Computed values

crystal  case  functional  remark  result
dried a-SiO2 with strained, exposed Si atoms and 1.4 free OH groups per nm²  C atom (in C5HF6O2; bonded to 3 F and C; C-F 1.33 to 1.35 Å, C-C 1.55 Å) of reacted hexafluoroacetylacetone (enol) (split into C5HF6O2 (on Si) and H (on O)), coverage 0.69 per nm²  r²SCAN ΔSCF on r²SCAN+rVV10 geometries  not checked against measurements; one small patch, and a learned potential made the glass; the surface is metastable, as it has a lower form; other products may be lower  C 1s core-electron binding energy shift (ΔCEBE) relative to isolated Hhfac (C attached to 3 F and C, bonds to non-H atoms of 1.34, 1.34, 1.34 and 1.52 Å) -1.11 eV; initial-state part of the C 1s shift (relative to C bonded to 3 F and C in gaseous Hhfac, 1.34, 1.34, 1.34 and 1.52 Å from its heavy neighbours) -0.40 eV; final-state (screening) part of the C 1s shift (relative to C bonded to 3 F and C in gaseous Hhfac, 1.34, 1.34, 1.34 and 1.52 Å from its heavy neighbours) -0.71 eV
hydroxylated (-111) face of monoclinic-phase HfO2 bearing 2.3 terminal and 2.3 bridging OH groups per square nanometer  C atom (bonded to 3 H and O; one of 4 alike) of intact adsorbed Hf(OMe)4, coverage 0.76 per nm²  HSE06 ΔSCF on r²SCAN+rVV10 geometries  not checked against measurements; a bond of the surface opens  C 1s XPS chemical shift from C bound to 3 H and one O in gas-phase hafnium(IV) methoxide -0.82 eV